r²SCAN gives FeNiAs₄ [No. 14] an elastic shear modulus of 83 GPa and a Young's modulus of elasticity of 202 GPa.
GGA-PBEsol gives Sc₆GaS₄ [No. 63] an elastic shear modulus of 48 GPa and a Young's modulus of elasticity of 124 GPa.
r2SCAN+rVV10 gives AlSiSe [No. 166] an elastic shear modulus of 24 GPa and a Young's modulus of elasticity of 60 GPa.
r²SCAN predicts that Ti₃NiZn₂ [No. 123] has an elastic shear modulus of 53 GPa and a Young's modulus of elasticity of 141 GPa.